r2SCAN+U run on monoclinic NaLa₂SbO₆ (P2₁/c) finished: V/N = 13.9 Å³ per atom
HSE06 run on monoclinic Ba₃Cu₂ScInO₅Te₂ (C2/m) finished: V/N = 18.9 Å³ per atom
r2SCAN+rVV10 run on ZnPtSe2 (P42/mmc) finished: V/N = 22.0 Å³ per atom
r²SCAN run on Ba3InN (Pm-3m) finished: V/N = 35.1 Å³ per atom